DFT results

Calculations on an O atom (bonded to 2 In, 1 Ga and 1 Zn at 1.86 to 2.34 Å) in amorphous In-Ga-Zn oxide (In:Ga:Zn = 1:4:1) (defect-free, quenched sample 4) with r²SCAN with semicore states (remark: such values missed their lab check; a learned potential made the glass) yield a nuclear quadrupole coupling constant C_Q of ¹⁷O of -3.13 MHz.
Calculations on an O atom (bonded to 3 In and 1 Zn; to 4 In and 1 Zn without the defect; 3.37 Å from the defect) at an O vacancy (charge +2; the missing O was bonded to 3 In and 1 Zn; nearest metals In at 2.0 Å, Zn at 2.2 Å, In at 2.4 Å, In at 2.5 Å and In at 3.5 Å) in amorphous In-Zn-O with In:Zn = 1:1 with r2SCAN (remark: such values missed their lab check; a learned potential made the glass) yield a nuclear quadrupole coupling constant C_Q of ¹⁷O of -2.41 MHz and an asymmetry parameter η of the electric field gradient tensor of 0.74.
With LAK on r²SCAN geometries, we obtain for an O atom (bonded to 1 Ga and 3 Zn; 3.82 Å from the defect) at an O vacancy holding one H (charge -1; as H on metal; the missing O was bonded to 2 Ga and 1 Zn; nearest metals Zn at 1.7 Å, Ga at 1.7 Å, Ga at 2.1 Å, Zn at 3.4 Å and Ga at 3.5 Å) in amorphous Ga-Zn-O with Ga:Zn = 1:1 (remark: such values missed their lab check; a learned potential made the glass; metals trap two of the electrons) a nuclear quadrupole coupling constant C_Q of ¹⁷O of 3.37 MHz.
Calculations on an O atom (bonded to 3 In; 3.77 Å from the defect) at interstitial H (charge -1; as a hydroxyl; nearest metals In at 2.4 Å, In at 2.7 Å, In at 2.8 Å, Ga at 2.9 Å and In at 3.4 Å) in amorphous mixed oxide of indium, gallium and zinc in the atomic proportions 10:1:1 with r2SCAN (remark: such values missed their lab check; a learned potential made the glass; the structure isn't a minimum in HSE06; it may ionize in a larger cell; metals trap two of the electrons, and in HSE06 such forms are almost never as stable as charge +1; includes a lasting rearrangement of the glass) yield a nuclear quadrupole coupling constant C_Q of ¹⁷O of 4.16 MHz and an asymmetry parameter η of the electric field gradient tensor of 0.89.
Calculations on an O atom (bonded to 1 Ga and 2 Zn at 1.81 to 1.94 Å) in amorphous In-Ga-Zn oxide (In:Ga:Zn = 3:1:1) (defect-free, quenched sample 5) with LAK on r²SCAN geometries (remark: such values missed their lab check; a learned potential made the glass) yield a nuclear quadrupole coupling constant C_Q of ¹⁷O of 4.41 MHz.
Calculations on an O atom (bonded to 2 Ga and 1 Zn; 2.89 Å from the defect) at an O vacancy (charge +2; the missing O was bonded to 1 In and 1 Ga; nearest metals In at 2.3 Å, Zn at 2.9 Å, Ga at 3.1 Å, In at 3.2 Å and In at 3.3 Å) in amorphous InGaZnO4 quenched at 3 K/ps with LAK on r²SCAN geometries (remark: such values missed their lab check; a learned potential made the glass; includes a lasting rearrangement of the glass) yield a nuclear quadrupole coupling constant C_Q of ¹⁷O of 4.92 MHz.
Calculations on an O atom (bonded to 1 Ga and 3 Zn; 3.02 Å from the defect) at interstitial H (charge +1; as a hydroxyl; nearest metals Zn at 2.6 Å, Ga at 2.8 Å, In at 2.8 Å, In at 2.8 Å and Ga at 2.9 Å) in amorphous mixed oxide of indium, gallium and zinc in the atomic proportions 2:1:3 with r2SCAN (remark: such values missed their lab check; a learned potential made the glass; includes a lasting rearrangement of the glass) yield a nuclear quadrupole coupling constant C_Q of ¹⁷O of -1.81 MHz and an asymmetry parameter η of the electric field gradient tensor of 0.52.
With LAK on r²SCAN geometries, we obtain for an O atom (bonded to 3 Ga; 2.91 Å from the defect) at an O vacancy with one H 3.0 Å away (charge -1; as H on metal; the missing O was bonded to 2 Ga and 2 Zn; the metals nearest to the vacant site are Ga at 1.1 Å, Ga at 1.7 Å, Zn at 2.5 Å, Ga at 3.2 Å and Zn at 3.4 Å) in amorphous Ga-Zn-O with Ga:Zn = 2:1 (remark: such values missed their lab check; a learned potential made the glass; metals trap two of the electrons; includes a lasting rearrangement of the glass) a nuclear quadrupole coupling constant C_Q of ¹⁷O of 4.47 MHz.
With LAK on r²SCAN geometries, we obtain for an O atom (of a hydroxyl; neighbours Ga at 2.08 Å (which has 5 O), Ga at 2.13 Å (5 O), In at 2.20 Å (6 O); H at 1.000 Å; 1.0 Å from the defect) at interstitial H (charge +1; as a hydroxyl; nearest metals In at 2.5 Å, In at 2.5 Å, In at 2.7 Å, Ga at 2.7 Å and Ga at 2.7 Å) in amorphous In-Ga oxide (In:Ga = 1:2) (remark: such values missed their lab check; a learned potential made the glass) a nuclear quadrupole coupling constant C_Q of ¹⁷O of -5.14 MHz and an asymmetry parameter η of the electric field gradient tensor of 0.52.
Calculations on an O atom (bonded to 1 In and 2 Ga; 3.86 Å from the defect) at interstitial H (charge -1; as H on metal; nearest metals In at 1.8 Å, In at 1.8 Å, Ga at 3.0 Å, Ga at 3.1 Å and In at 3.3 Å) in amorphous In-Ga-O with In:Ga = 2:1 with LAK on r²SCAN geometries (remark: such values missed their lab check; a learned potential made the glass; usually not the lowest form at this charge) yield a nuclear quadrupole coupling constant C_Q of ¹⁷O of 2.88 MHz.
With r²SCAN with semicore states, we obtain for an O atom (bonded to 1 In and 2 Ga at 1.83 to 2.18 Å) in amorphous In-Ga-O with In:Ga = 1:5 (melt-quench model no. 3, without defects) (remark: such values missed their lab check; a learned potential made the glass) a nuclear quadrupole coupling constant C_Q of ¹⁷O of 5.94 MHz.
With r²SCAN with semicore states, we obtain for an O atom (bonded to 2 Ga and 1 Zn at 1.79 to 2.00 Å) in amorphous Ga-Zn-O with Ga:Zn = 5:1 (melt-quench model no. 8, without defects) (remark: such values missed their lab check; a learned potential made the glass) a nuclear quadrupole coupling constant C_Q of ¹⁷O of 5.68 MHz.